DFT results

formula; space group; case; method; calculated band gap [eV]
Li2TiO3; C2/m; C2/m order with 39% unlike pairs; DFT (PBE); 0.0